Computed values

Crystal; Space group; Theory; Result
strontium yttrium silver selenide SrYAgSe3; Cmcm; HSE06; "theoretical direct gap Eg^dir 2.42 eV; theoretical band gap with SOC 2.10 eV"
dysprosium cobalt germanide Dy3CoGe3; C2/m; r2SCAN; "rigidity modulus 62 GPa; Young's modulus 152 GPa"